Computed values

Sc-Ti-Ir compound ScTi4Ir5 (P4/mmm) by PET-OMAD-S (machine-learned potential) → lowest optical-branch frequency at the BZ center (negative for an imaginary mode) 41.54 cm-1
hafnium molybdenum nitride Hf5MoN6 (P-62m) by PBEsol → lowest optical-branch frequency at the BZ center (negative for an imaginary mode) 124.8 cm-1
Ti3Ru3Ni2Al2 (Amm2) by PBEsol → lowest optical-branch frequency at the BZ center (negative for an imaginary mode) 94.75 cm-1
Ca2Cu4SiGe (P-3m1) by PET-OMAD-S (machine-learned potential) → lowest optical-branch frequency at the BZ center (negative for an imaginary mode) 54.71 cm-1